Calculated properties

1. Cs₂(H₃PO₄)(SeO₄) (P2₁/c): GW (G₀W₀@r²SCAN) calculated band gap 8.26 eV
2. CuNiF8 (C2): r²SCAN volume 11.1 Å³ per atom
3. La₂Ni₁₇ (R3̄m): r²SCAN calculated band gap 0.00 eV
4. Li₂MnNb₂O₅ (R3m): r²SCAN+U largest atomic moment 3.79 μB, magnetisation 0.00 T, lead of parallel spins over the best other order -291 meV per magnetic atom